Calculated properties

At the DD-PBE0 on HSE06 geometries level, the C_Si–Cu_i complex in alpha-quartz SiO2 (P3221, no. 154) (charge +2, spin 1/2, about C1 symmetry, nucleus: O with 2 Si at 1.65 to 1.68 Å and 1 Cu at 2.14 Å, 2.14 Å from the atom with the most spin) shows an isotropic hyperfine parameter a for ¹⁷O of -36.2 MHz, an anisotropic ¹⁷O hyperfine coupling constant b (A∥ = a + 2b) of -8.88 MHz, an oxygen-17 quadrupole coupling constant (QCC) of 4.39 MHz and a ∫(ρ↑ − ρ↓) dV over the atom's Voronoi cell of 0.043 electrons.

At the DD-PBE0 on HSE06 geometries level, the N_O defect in monoclinic HfO2 (P21/c, no. 14) (charge +2, spin 1/2, on the O site with 3 Hf at a mean 2.08 Å, about C1 symmetry, nucleus: O with 3 Hf at 2.05 to 2.11 Å, 2.71 Å from the atom with the most spin) shows an isotropic hyperfine parameter a for ¹⁷O of -8.60 MHz, an anisotropic ¹⁷O hyperfine coupling constant b (A∥ = a + 2b) of -4.92 MHz, an oxygen-17 quadrupole coupling constant (QCC) of -0.88 MHz and a ∫(ρ↑ − ρ↓) dV over the atom's Voronoi cell of 0.028 electrons.